crystal; space group; case; method; remark; result
W4Al3B4; Immm, no. 71; -; r²SCAN+rVV10; -; "shear modulus 134 GPa; Young's modulus 340 GPa"
MgAl3NOF12; Cm, no. 8; (110) face; r²SCAN+rVV10; may be polar; surface energy 1.15 J/m2